According to RPBE, Mg solute at the Σ9 (114)[1$\bar{1}$0] STGB in fcc Cu (solute coverage 0.92 atoms/nm²) (remark: the same calculation in r2SCAN missed its lab check; a lower structure may exist) has a segregation energy from its most stable site in bulk Cu (negative if bound) (most stable site) of -0.43 eV.